Calculated properties

Compound	Method	Remark	Result	measured
ScB2/GaN(000-1)	r²SCAN with HSE06 band edges	this method failed its lab check	E_c − E_F at the interface -1.00 eV; E_F − E_v at the interface 4.15 eV	-
Al3Sc(111) on HfO2(001) (tetragonal zirconia structure)	r²SCAN+rVV10	this method failed its lab check	W_sep 1.11 J/m²; W_adh (upper limit 2 × metal surface energy) 1.11 J/m²; contact angle θ 105 °	-
ScAg/6H-SiC(0001)	r²SCAN with HSE06 band edges	this method failed its lab check	E_c − E_F at the interface 1.21 eV; E_F − E_v at the interface 1.70 eV	-
amorphous SiO2/largely crystalline HfO2 with a mixed oxide layer of 75% V and 25% Sc	r²SCAN with HSE06's opening	a learned potential made the glass	theoretical energy gap of the slab 3.061 eV	-
W0.25Mo0.75Se2/ZrNBr bilayer	r²SCAN+rVV10	-	interlayer binding energy 15.10 meV/Å^2; interlayer distance d 3.55 Å; interface dipole potential step 0.097 eV	-
TiZn2/4H-SiC(000-1)	DFT-r2SCAN	-	interfacial energy γ 1.24 J/m²	-
Si/Si0.75Ge0.25 on Si0.875Ge0.125(110)	HSE06 with spin–orbit coupling	-	conduction-band edge of Si0.75Ge0.25 above that of Si 0.105 eV; valence-band edge of Si above that of Si0.75Ge0.25 -0.217 eV; theoretical bandgap of Si 1.089 eV; theoretical bandgap of Si0.75Ge0.25 0.977 eV	the interface of Si with Si0.75Ge0.25: conduction band offset = 20 meV (Si0.75Ge0.25's edge is the higher, film, SiGe compressively strained on unstrained Si, type II, heavily doped, uncertainty at least 60 meV, X-ray photoelectron spectroscopy); the interface of Si0.75Ge0.25 with Si: valence band offset = 0.13 eV (Si0.75Ge0.25's edge is the higher)
OsSb2(110) [Pnnm]/AlAs(110) [F-43m] junction	r²SCAN+rVV10	-	W_sep 0.97 J/m²; shortest distance across the interface 2.56 Å; interfacial dipole energy -0.43 eV	-